IrB$_{3}$(11$\bar{2}$0) slab (P$\bar{6}$m2), 4.4 Å film; DFT (LDA); mean density of states in a window of roughly ±0.2 eV centred on E$_{F}$: 0.426 states/eV per atom
Ga$_{4}$Al$_{2}$P$_{3}$Sb$_{3}$ (P3m1); DFT (r2SCAN); unit-cell edge length a: 4.105 Å; lattice parameter c: 20.18 Å
MgCd2Hg2Te5 (Imm2), (010) surface, 9.2 Å film; DFT-PBEsol; electron affinity: 4.07 eV
ilmenite-type ZnSnO$_{3}$, Be substitutional on Zn, 1 in 8; vdW-DF3-opt2 (remark: doubtful: it includes the strain energy of another functional's geometry); substitution energy E$_{sub}$: -1.46 eV
Ga$_{4}$Al$_{2}$PAs$_{5}$ (P1), neutral native Al interstitial, 24-atom cell, from the pure elements; hybrid DFT (HSE06) (remark: doubtful: it includes the strain energy of another functional's geometry); ΔE$_{f}$: 3.24 eV
YPdAl5 (P4/mmm), neutral Al vacancy (12-fold site), 28-atom cell; DFT (r2SCAN); average nearest-neighbor outward relaxation at the defect site: -0.012 Å; maximum atomic displacement in the host lattice: 0.033 Å
MgY3Ir2RhZn2 (Amm2), (010) surface, 18.5 Å film; DFT-PBEsol; electron work function: 3.03 eV
FeCo2Ni (R3m); PET-OMat-S (machine-learned potential); formation enthalpy: 0.01 eV atom⁻¹
Li$_{2}$TaO$_{3}$ (Fddd), Cd substitutional on Li (site 1 of 2), 6.25% Cd; hybrid DFT (HSE06) (remark: doubtful: a missing or small moment may come from starting with too little spin, or none); computed E$_{LUMO}$ − E$_{HOMO}$: 0.000 eV
Al$_{4}$N$_{2}$PSb (Cm); DFT (r2SCAN) (remark: doubtful: the cells may differ in a second way, such as a distortion that only some of them made, so their differences needn't come from the stated change); volume per atom: 16.0 Å³/atom
CaGa$_{2}$Al$_{2}$(100) slab (P4/nmm), 4.3 Å film; MGGAC; electron work function: 4.01 eV
SrMg11Pt (P-1), neutral Pt-on-Mg antisite (next to 8 Mg and 2 Pt), 26-atom cell, from the pure elements; PET-OMat-S (machine-learned potential); ΔE$_{f}$: -1.60 eV
Au$_{7}$AgIn$_{6}$Sn$_{2}$ (Pmm2), neutral Ag antisite on the Sn site (next to 2 Ag and 5 Au), 32-atom cell; DFT (r2SCAN) (remark: doubtful); mean density of states in a window of roughly ±0.4 eV centred on E$_{F}$: 0.313 states/eV per atom
Ba$_{2}$Nb$_{5}$O$_{9}$ (P4/mmm), N substitutional on O (site 4 of 4), 1 in 18; DFT (r2SCAN); unit-cell edge length a: 4.177 Å; lattice parameter c: 12.28 Å; ⟨d$_{NN}$⟩ (dopant site, 3-fold coordination): 2.051 Å; change in cell volume per atom: 0.138 %
Ti3MoC3N (R3m), (11-20) surface, 4.5 Å film; DFT (r2SCAN); mean density of states in a window of roughly ±0.2 eV centred on E$_{F}$: 0.406 states/eV per atom
BaGaGe (P-6m2); hybrid DFT (HSE06); computed energy gap: 0.00 eV